rev-vdW-DF2 gives the band of the skeletal bend at N bonded to two C and Hf (mixed with the Hf-N stretch of N bonded to two C and Hf; bend of OH bonded to Hf and Zr; one mode per cell) at the reacting site after the step Zr-O-H* + Hf(NMe2)4 → Zr-O-Hf(NMe2)3* + HNMe2 (earlier: ZrCl4 binds at O-H and loses Cl as HCl, then H2O replaces the grafted group's Cl with OH, releasing HCl (three times)) on OH-terminated α-cristobalite SiO$_{2}$(101) with 4.9 single Si-OH groups per nm² (cell area 1.6 nm²) (remark: not checked against measurements; the product may have lower forms) an IR intensity per cell with the field normal to the surface of 0.6 km/mol.